Calculated properties

Formula  Case  Theory  Force pulling the SiCl fragment back toward the surface at 115.02 fs [eV/Å]  Force pulling the SiCl fragment back toward the surface at 142.56 fs [eV/Å]  Force pulling the SiCl fragment back toward the surface at 176.41 fs [eV/Å]  Force pulling the SiCl fragment back toward the surface at 214.72 fs [eV/Å]
Si(111), with one Cl on each top Si atom  recoil ejection of SiCl from the surface, kick 25° from the outward normal at a random open azimuth to the group SiCl as a whole, which has 3 Si-Si bonds to the surface and whose Si lies 2.06 Å below the highest atom, 1.15 nm² cell at 0 K, one trajectory after a recoil of 9.819 eV  r2SCAN molecular dynamics  1.17  0.76  0.18  0.03